| formula | system | method | remark | result |
|---|---|---|---|---|
| non-crystalline In–Ga–Zn oxide with [In]:[Ga]:[Zn] = 1:2:1 | O atom (neighbours Ga at 1.87 Å (which has 5 O), Ga at 1.88 Å (3 O), In at 2.08 Å (5 O); 2.57 Å from the defect) at an O vacancy (charge 0; the missing O was bonded to 1 In and 2 Ga; nearest metals Ga at 1.6 Å, Ga at 1.6 Å, In at 2.9 Å, Ga at 3.1 Å and Zn at 3.1 Å) | LAK ΔSCF on r2SCAN geometries | not checked against measurements; a learned potential made the glass | ΔE_B(O 1s) with respect to the pristine-film O average -0.10 eV |
| the reaction Ti(cyclo[CCHCHCHCH])Cl3* → TiCl3* + cyclo[CCHCHCHCH]* on Si/Ti-terminated Ti5Si3(0001) | - | r2SCAN+rVV10//rev-vdW-DF2 | this method puts whole depositions too far uphill; a bond is so stretched that an adsorbate may be little more than its pieces; run without spin, with rev-vdW-DF2's change with spin added; the program warned about an electronic state | reaction energy relative to isolated adsorbed species, without coadsorbate interactions -0.54 eV |